Crystal	System	Method	Remark	Initial-state contribution to the O 1s binding energy shift from the average over O atoms in the defect-free film [eV]	Initial-state oxygen 1s core-electron binding energy minus that of the same atom without the defect [eV]
amorphous InGaZnO4	O atom (bonded to 2 In and 1 Zn; to 3 In and 1 Zn without the defect; 2.78 Å from the defect) at interstitial H (charge -1; as H on metal; nearest metals In at 1.8 Å, In at 1.9 Å, Ga at 3.1 Å, Ga at 3.2 Å and Zn at 3.4 Å)	r²SCAN	not checked against measurements; a learned potential made the glass; usually not the lowest form at this charge; includes a lasting rearrangement of the glass; without the cell's charged background, about 0.2 eV higher per unit of positive charge; with the core hole its sign may differ	-0.31	-0.10